{"formula": "the gas-phase reaction ZrCl2(NH2)2 → ZrCl2(NH2) + NH2", "xc": "ωB97M(2)//PBE0-D3(BJ)", "remark": "not checked against measurements", "ΔH_diss(298 K) of the bond [kJ/mol]": 414.4}
{"formula": "gas-phase reaction Si(NMe2)3(OMe) → Si(NMe2)3 + OMe", "xc": "ωB97M-V//PBE0-D3(BJ)", "remark": "not checked against measurements", "ΔH_diss(298 K) of the bond [kJ/mol]": 509.4, "free energy change ΔG for the reaction at 298 K, 1 bar [kJ/mol]": 453, "free energy change ΔG for the reaction at 500 K, 1 bar [kJ/mol]": 414, "free energy change ΔG for the reaction at 700 K, 1 bar [kJ/mol]": 375}
{"formula": "gas-phase reaction WI2 → WI + I", "xc": "ωB97M(2)//PBE0-D3(BJ)", "ΔH_diss(298 K) of the bond [kJ/mol]": 313.6}
{"formula": "gas-phase reaction GaMe3(C2H4) → GaMe3 + C2H4", "xc": "ωB97M-V//PBE0-D3(BJ)", "remark": "this method missed its lab check; a ligand is only loosely held", "ΔH_diss(298 K) of the bond [kJ/mol]": 23.2, "free energy change ΔG for the reaction at 298 K, 1 bar [kJ/mol]": -16, "free energy change ΔG for the reaction at 500 K, 1 bar [kJ/mol]": -42, "free energy change ΔG for the reaction at 700 K, 1 bar [kJ/mol]": -67}
{"formula": "gas-phase reaction Hf(iPr)(OMe)3 → Hf(OMe)3 + iPr", "xc": "r2SCAN-D4//PBE0-D3(BJ)", "remark": "not checked against measurements", "ΔH_diss(298 K) of the bond [kJ/mol]": 252.4}
{"formula": "gas-phase reaction AlF(OH)2 → Al(OH)2 + F", "xc": "CCSD(T)//PBE0-D3(BJ)", "remark": "not checked against measurements", "ΔH_diss(298 K) of the bond [kJ/mol]": 658.3}
{"formula": "gas-phase reaction AsEt2 → AsEt + Et", "xc": "CCSD(T)//PBE0-D3(BJ)", "ΔH_diss(298 K) of the bond [kJ/mol]": 237.9}
{"formula": "gas-phase reaction NiCl2(cod) → NiCl(cod) + Cl", "case": "cod: 1,5-cyclooctadiene", "xc": "ωB97M(2)//PBE0-D3(BJ)", "remark": "far from the other functionals; a ground state's spin is unsure", "ΔH_diss(298 K) of the bond [kJ/mol]": 197.9}
{"formula": "the gas-phase reaction SiCl3(NC4H8) → SiCl3 + NC4H8", "case": "NC4H8: pyrrolidino", "xc": "r2SCAN-D4//PBE0-D3(BJ)", "remark": "not checked against measurements", "ΔH_diss(298 K) of the bond [kJ/mol]": 363.2}
{"formula": "gas-phase reaction Ir(thd)(cod) → Ir(cod) + thd", "case": "cod: 1,5-cyclooctadiene, thd: 2,2,6,6-tetramethyl-3,5-heptanedionato", "xc": "PBE0-D3(BJ)", "remark": "not checked against measurements", "ΔH_diss(298 K) of the bond [kJ/mol]": 493.9, "reaction entropy at 298 K and 1 bar [J/(mol K)]": 247}
{"formula": "gas-phase reaction GeMe3Et → GeMe3 + Et", "xc": "r2SCAN-D4//PBE0-D3(BJ)", "ΔH_diss(298 K) of the bond [kJ/mol]": 291.6}
{"formula": "gas-phase reaction InCl3(py) → InCl3 + pyridine", "case": "py: pyridine", "xc": "r2SCAN-D4//PBE0-D3(BJ)", "remark": "this method missed its lab check", "ΔH_diss(298 K) of the bond [kJ/mol]": 135.6}
{"formula": "gas-phase reaction SnMe3(nPr) → SnMe3 + nPr", "xc": "PBE0-D3(BJ)", "ΔH_diss(298 K) of the bond [kJ/mol]": 265.9, "reaction entropy at 298 K and 1 bar [J/(mol K)]": 184}
{"formula": "gas-phase reaction Sn(SiH3)Cl3 → SnCl3 + SiH3", "xc": "ωB97M-V//PBE0-D3(BJ)", "ΔH_diss(298 K) of the bond [kJ/mol]": 270.5, "free energy change ΔG for the reaction at 298 K, 1 bar [kJ/mol]": 222, "free energy change ΔG for the reaction at 500 K, 1 bar [kJ/mol]": 188, "free energy change ΔG for the reaction at 700 K, 1 bar [kJ/mol]": 154}
{"formula": "the gas-phase reaction WO2(OH)2 → WO2(OH) + OH", "xc": "PBE0-D3(BJ)", "remark": "not checked against measurements", "ΔH_diss(298 K) of the bond [kJ/mol]": 484.6, "reaction entropy at 298 K and 1 bar [J/(mol K)]": 169}
{"formula": "gas-phase reaction Si(iPr)(NMe2)3 → Si(NMe2)3 + iPr", "xc": "CCSD(T)//PBE0-D3(BJ)", "ΔH_diss(298 K) of the bond [kJ/mol]": 357.5}